First-principles data

With HSE06@PBE, we obtain for the (100) surface of matlockite-type BaFI (P4/nmm) (4.6 Å film) a calculated E_gap of 5.02 eV.

With HSE06@PBE, we obtain for a (0001) film of SiO₂ (about 7 Å thick) a calculated E_gap of 5.42 eV.

Calculations on Li₂TaNbS₆ (R3) with AM05 yield a calculated E_gap of 0.81 eV.

Calculations on SnGeN₂ (Ima2) with PBE0@PBE yield a calculated E_gap of 1.94 eV.